intermetallic UZrRh6 (No. 123)
functional: DFT (r2SCAN)
electronic density of states N(EF) with SO coupling: 0.67 per eV per atom

intermetallic Sr2Au4In3Ga (No. 115)
functional: DFT (r2SCAN)
electronic density of states N(EF) with SO coupling: 0.43 per eV per atom